Computed values

With PET-OMat-S (machine-learned potential), we obtain for Sc2Hf2Pd9Pt3 (Fmm2) an incompressibility of 171 GPa.

With TASK, we obtain for chalcopyrite ZnSiAs2 a theoretical E_g (direct) of 1.977 eV. Measurements on ZnSiAs2 (I-42d) find a smallest direct gap of 2.13 eV (chalcopyrite, 298 K).